Q: What does revTPSS give for 3C-carborundum (space group F-43m)?
A: The hole effective mass (harmonic mean over directions) is 0.488 mₑ.
Experimentally, it has a hole mass of 0.45 m_e (3C).

Q: What does DFT (LDA) give for BN (boron nitride) (space group F-43m)?
A: The hole effective mass (harmonic mean over directions) is 0.525 mₑ.

Q: What does PBE+D3(BJ) give for MgZnO<sub>2</sub> (space group P4/mmm)?
A: The hole effective mass (harmonic mean over directions) is 0.752 mₑ.

Q: What does DFT (LDA) give for BAs (boron monoarsenide) (space group P-6m2) (remark: doubtful)?
A: The hole effective mass (harmonic mean over directions) is 0.292 mₑ.

Task: estimate the DFT-PBE result for B<sub>2</sub>NP (space group P-4m2).
Answer: hole effective mass (harmonic mean over directions) 0.283 mₑ

Q: What does optB88-vdW give for YScIn<sub>2</sub>N<sub>4</sub> (space group I-4m2) (remark: doubtful)?
A: The hole effective mass (harmonic mean over directions) is 0.832 mₑ.

Q: What does DFT-PBEsol give for calcite-type InBO3 (space group R-3c)?
A: The hole effective mass (harmonic mean over directions) is 1.538 mₑ, the Hill shear modulus is 72.16 GPa, the Young's modulus (Voigt–Reuss–Hill average) is 189.2 GPa, the elastic stiffness c11 is 320.3 GPa and the elastic stiffness c12 is 139.6 GPa.

Task: estimate the AM05 result for sphalerite zinc monoselenide (1.5 GPa).
Answer: hole effective mass (harmonic mean over directions) 0.235 mₑ
Experimentally, ZnSe (zincblende, F-43m) at ambient pressure has a hole mass of 0.6 m_e (300 K).

Task: estimate the MS2 result for ceria (ceric oxide) (-0.75% equibiaxial strain in (001)) (remark: doubtful).
Answer: hole effective mass (harmonic mean over directions) 1.389 mₑ

Task: estimate the AM05 result for 3R-CuLaO<sub>2</sub> (remark: doubtful).
Answer: hole effective mass (harmonic mean over directions) 1.864 mₑ

Q: What does rSCAN give for rock salt barium monotelluride (space group Fm-3m) (+1.5% [110] uniaxial strain, lateral dimensions fixed)?
A: The hole effective mass (harmonic mean over directions) is 0.414 mₑ, the strain energy is 1.516 meV atom⁻¹ and the uniaxial stress (tension positive) is 0.760 GPa.

Q: What does DFT (LDA) give for TiSi<sub>3</sub>C<sub>4</sub> (space group P-4m2) ((001) plane strained biaxially by +2%, remaining dimensions unchanged)?
A: The hole effective mass (harmonic mean over directions) is 0.675 mₑ.